Calculated properties

La6As2Se3S (C2/m) by r2SCAN+rVV10 -> spectral width of the hyperbolic regime 0.00 eV, mean imaginary dielectric constant ε₂ due to interband transitions at wavelengths of 800 to 2500 nm 4.9
Mg3InSn2 (C2/c) by DFT-r2SCAN -> spectral width of the hyperbolic regime 0.00 eV, mean imaginary dielectric constant ε₂ due to interband transitions at wavelengths of 800 to 2500 nm 66
Zn3Mg3Sc2 (R3m) by DFT-r2SCAN -> spectral width of the hyperbolic regime 0.00 eV, mean imaginary dielectric constant ε₂ due to interband transitions at wavelengths of 800 to 2500 nm 27
Nb2PdIn (Pmma) by DFT-r2SCAN -> spectral width of the hyperbolic regime 0.00 eV, mean imaginary dielectric constant ε₂ due to interband transitions at wavelengths of 800 to 2500 nm 48
Sc3C2 (R-3m) by r2SCAN+rVV10 -> spectral width of the hyperbolic regime 0.19 eV, mean imaginary dielectric constant ε₂ due to interband transitions at wavelengths of 800 to 2500 nm 6.9
Al2Pd5ZrY2 (P4/mbm) by DFT-r2SCAN -> spectral width of the hyperbolic regime 0.00 eV, mean imaginary dielectric constant ε₂ due to interband transitions at wavelengths of 800 to 2500 nm 32
BiIn7 (I4/mmm) by DFT-r2SCAN -> spectral width of the hyperbolic regime 0.00 eV, mean imaginary dielectric constant ε₂ due to interband transitions at wavelengths of 800 to 2500 nm 80
SnPt2Sr2 (Immm) by DFT-r2SCAN -> spectral width of the hyperbolic regime 0.29 eV, mean imaginary dielectric constant ε₂ due to interband transitions at wavelengths of 800 to 2500 nm 23